orthorhombic HfBH (space group Cmcm, #63); r²SCAN; density: 11.16 g/cm³; energy above competing phases: 20 meV/atom; cohesive energy: 5.75 eV/atom; states at Fermi level: 0.12 per eV per atom